Calculations on vacancy-compensated Si-doped Al0.75Sc0.25N in the layered hexagonal phase, kept flat, with 6.25% Si and 2.08% vacancies per cation site (epitaxial constraint: wurtzite-phase (0001), biaxial strain -1%, single quasirandom configuration, Al32Sc12Si3N48) with LDA (remark: not checked against measurements) yield an energy relative to the wurtzite film of 307.4 meV per formula unit.